Compound & Case & Theory & Remark & Result \\
\hline
(100)-oriented silicon (2×1 surface, 1 NH$_2$ + 1 H on each dimer, all NH$_2$ on one side of the dimer row) & etch step (*Si)2(*SiH)Si(NH2) + H2O(g) + H2O(g) → (*Si)(*SiH)Si(NH2)(OH) + *SiH + H2O(g) (H2O breaking the Si-Si back bond, with a second H2O as the proton's relay), 1.18 nm² cell & rev-vdW-DF2//r²SCAN+rVV10 & r2SCAN+rVV10 missed its lab check on barriers & activation energy from the adsorbed state 1.77 eV; TS energy relative to isolated reactants 0.67 eV; backward activation energy E$_a$,b (adsorbed products as reference) 1.45 eV \\
α-cristobalite SiO$_2$(101) with 4.9 ≡Si-OH per nm² (one OH per surface Si bearing it) & etch step (*O)3Si(OH) + HCl(g) + H2O(g) → (*O)3SiCl + H2O(g) + H2O(g) (HCl replacing OH, with H2O as the proton's relay), 1.63 nm² cell & RPBE//r²SCAN+rVV10 & r2SCAN+rVV10 missed its lab check on barriers; a higher saddle may lie on the way; the saddle covers only a later part of the step & activation energy from the adsorbed state 1.26 eV; transition state energy with respect to the separated reactants 0.81 eV; max_(i<j) (E$_j$ − E$_i$) along the reaction path, including desorption 1.26 eV \\